Computed values

- Ti substituting for Si at the metastable form of the coincidence interface of C54 TiSi2(001) with N-terminated wurtzite AlN(000-1), substituting on the most open Si site, one antisite atom per 0.79 nm², matched at 4:9 surface cells, rotated by 0.1°, AlN strained by 2.5% and 1.9%, with a the shortest axis and c the longest: DFT (r2SCAN) (remark: not checked against measurements; an idealized interface, with no sites tried inside the AlN; the clean interface may be only metastable) segregation energy from a substitutional site in bulk TiSi2 (negative if bound) -1.87 eV
- TiSi2 (Strukturbericht C54), (113) twin boundary, S on Si site, substitutional on the Si sublattice, 1.6 Å from the grain-boundary plane, coverage 1 atom per 0.72 nm², cell with a shortest and c longest: DFT (r2SCAN) (remark: not checked against measurements) segregation energy from a substitutional site in bulk TiSi2 (negative if bound) 0.00 eV
- Cl substituting for Si at the coincidence interface of C54 TiSi2(001) with Ru(0001), 0.79 nm²/solute atom, surface cells 1:3, twist θ = 29.9°, ε(Ru) = 2% and 1.4%, a < b < c: RPBE (remark: not checked against measurements; an idealized interface, with no sites tried inside the Ru) segregation energy from a substitutional site in bulk TiSi2 (negative if bound) (most stable site) -0.28 eV
- Cl substituting for Ti at the coincidence interface of C54 TiSi2(001) with two sheets of graphene, substituting for Ti 0.6 Å from the interface plane, one solute atom per 0.59 nm², matched at 1:4 surface cells, rotated by 0.1°, graphene strained by -2.8% and -3.4%, with a the shortest axis and c the longest: r2SCAN+rVV10 (remark: not checked against measurements; an idealized interface, with no sites tried inside the graphene; the solute relaxes over 1 Å off that site) segregation energy from a substitutional site in bulk TiSi2 (negative if bound) -4.23 eV
- S substituting for Ti at the coherent interface of C54 TiSi2(001) with O-terminated α-quartz SiO2(0001), one solute atom per 0.59 nm², matched at 1:1 surface cells, rotated by 0.1°, SiO2 strained by -2.9% and -3.4%, with a the shortest axis and c the longest: DFT (r2SCAN) (remark: not checked against measurements; an idealized interface, with no sites tried inside the SiO2; a lower, rearranged form isn't counted; the solute relaxes over 1 Å off that site) segregation energy from a substitutional site in bulk TiSi2 (negative if bound) (most stable site) -2.75 eV
- S substituting for Si at the coincidence interface of C54 TiSi2(001) with Si-terminated 3C-SiC(111), one solute atom per 0.59 nm², matched at 3:7 surface cells, rotated by 10.7°, SiC strained by 1.6% and 1%, with a the shortest axis and c the longest: DFT (r2SCAN) (remark: not checked against measurements; an idealized interface, with no sites tried inside the SiC) segregation energy from a substitutional site in bulk TiSi2 (negative if bound) (most stable site) -0.53 eV